{"compound": "ErAgGe", "space_group": "P-62m", "method": "r2SCAN", "reflectance at 450 nm [%]": 46, "reflectance at 550 nm [%]": 46, "reflectance at 633 nm [%]": 48, "reflectance at 650 nm [%]": 48}
{"compound": "Zr6Pt7Ga16", "space_group": "Fm-3m", "method": "r2SCAN", "reflectance at 450 nm [%]": 51, "reflectance at 550 nm [%]": 48, "reflectance at 633 nm [%]": 54, "reflectance at 650 nm [%]": 53}
{"compound": "MnSnSb", "space_group": "Fmmm", "method": "r2SCAN", "reflectance at 450 nm [%]": 62, "reflectance at 550 nm [%]": 64, "reflectance at 633 nm [%]": 68, "reflectance at 650 nm [%]": 68}
{"compound": "Ca2CoAgN", "space_group": "P4/mmm, no. 123", "method": "r2SCAN", "reflectance at 450 nm [%]": 44, "reflectance at 550 nm [%]": 43, "reflectance at 633 nm [%]": 44, "reflectance at 650 nm [%]": 44}
{"compound": "La4As2SeS", "space_group": "Imma, no. 74", "method": "r²SCAN+rVV10", "reflectance at 450 nm [%]": 28, "reflectance at 550 nm [%]": 26, "reflectance at 633 nm [%]": 17, "reflectance at 650 nm [%]": 15}
{"compound": "NbPdPt2", "space_group": "Pmmn, no. 59", "method": "r2SCAN", "reflectance at 450 nm [%]": 57, "reflectance at 550 nm [%]": 57, "reflectance at 633 nm [%]": 57, "reflectance at 650 nm [%]": 57}
{"compound": "Lu4B3C4", "space_group": "P-1, no. 2", "method": "r2SCAN", "reflectance at 450 nm [%]": 30, "reflectance at 550 nm [%]": 32, "reflectance at 633 nm [%]": 32, "reflectance at 650 nm [%]": 32}
{"compound": "ZrNbFe4", "space_group": "F-43m", "method": "r2SCAN", "reflectance at 450 nm [%]": 54, "reflectance at 550 nm [%]": 58, "reflectance at 633 nm [%]": 61, "reflectance at 650 nm [%]": 61}
{"compound": "AgAu6Al", "space_group": "P4/mmm, no. 123", "method": "r2SCAN", "reflectance at 450 nm [%]": 52, "reflectance at 550 nm [%]": 60, "reflectance at 633 nm [%]": 74, "reflectance at 650 nm [%]": 77}
{"compound": "CaYCuSi3", "space_group": "Fmmm, no. 69", "method": "r2SCAN", "reflectance at 450 nm [%]": 40, "reflectance at 550 nm [%]": 50, "reflectance at 633 nm [%]": 45, "reflectance at 650 nm [%]": 45}
{"compound": "ZnIn4Ga3", "space_group": "C2/m, no. 12", "method": "r2SCAN", "reflectance at 450 nm [%]": 89, "reflectance at 550 nm [%]": 88, "reflectance at 633 nm [%]": 86, "reflectance at 650 nm [%]": 86}
{"compound": "WMo2PtN", "space_group": "P4/mmm, no. 123", "method": "r2SCAN", "reflectance at 450 nm [%]": 64, "reflectance at 550 nm [%]": 54, "reflectance at 633 nm [%]": 56, "reflectance at 650 nm [%]": 58}
{"compound": "Sc2CuAl", "space_group": "Amm2, no. 38", "method": "r2SCAN", "reflectance at 450 nm [%]": 39, "reflectance at 550 nm [%]": 50, "reflectance at 633 nm [%]": 58, "reflectance at 650 nm [%]": 59}
{"compound": "AgZn7", "space_group": "Fm-3m, no. 225", "method": "r2SCAN", "reflectance at 450 nm [%]": 86, "reflectance at 550 nm [%]": 89, "reflectance at 633 nm [%]": 90, "reflectance at 650 nm [%]": 90}
{"compound": "Fe2IrGe", "space_group": "F-43m, no. 216", "method": "r2SCAN", "reflectance at 450 nm [%]": 41, "reflectance at 550 nm [%]": 60, "reflectance at 633 nm [%]": 64, "reflectance at 650 nm [%]": 63}
{"compound": "TiNi6Al", "space_group": "P4/mmm, no. 123", "method": "r2SCAN", "reflectance at 450 nm [%]": 62, "reflectance at 550 nm [%]": 65, "reflectance at 633 nm [%]": 71, "reflectance at 650 nm [%]": 70}
{"compound": "Th2AuSi3", "space_group": "P-6m2, no. 187", "method": "r2SCAN", "reflectance at 450 nm [%]": 50, "reflectance at 550 nm [%]": 56, "reflectance at 633 nm [%]": 56, "reflectance at 650 nm [%]": 56}
{"compound": "PdRuO4", "space_group": "Cmmm, no. 65", "method": "r2SCAN", "reflectance at 450 nm [%]": 49, "reflectance at 550 nm [%]": 45, "reflectance at 633 nm [%]": 38, "reflectance at 650 nm [%]": 38}
{"compound": "ScZr5Al2", "space_group": "Pbam, no. 55", "method": "r2SCAN", "reflectance at 450 nm [%]": 56, "reflectance at 550 nm [%]": 59, "reflectance at 633 nm [%]": 59, "reflectance at 650 nm [%]": 60}
{"compound": "Mn5AuS8", "space_group": "F-43m, no. 216", "method": "r2SCAN", "reflectance at 450 nm [%]": 34, "reflectance at 550 nm [%]": 30, "reflectance at 633 nm [%]": 32, "reflectance at 650 nm [%]": 31}
{"compound": "Ta5W", "space_group": "Cmmm, no. 65", "method": "r2SCAN", "reflectance at 450 nm [%]": 45, "reflectance at 550 nm [%]": 44, "reflectance at 633 nm [%]": 47, "reflectance at 650 nm [%]": 49}
{"compound": "Ir2Pd3", "space_group": "R-3m, no. 166", "method": "r2SCAN", "reflectance at 450 nm [%]": 72, "reflectance at 550 nm [%]": 76, "reflectance at 633 nm [%]": 78, "reflectance at 650 nm [%]": 79}
{"compound": "Zr4RhSi", "space_group": "P4/mcc, no. 124", "method": "r2SCAN", "reflectance at 450 nm [%]": 47, "reflectance at 550 nm [%]": 57, "reflectance at 633 nm [%]": 58, "reflectance at 650 nm [%]": 59}
{"compound": "SrCuIn5", "space_group": "P4/mmm, no. 123", "method": "r2SCAN", "reflectance at 450 nm [%]": 73, "reflectance at 550 nm [%]": 78, "reflectance at 633 nm [%]": 78, "reflectance at 650 nm [%]": 78}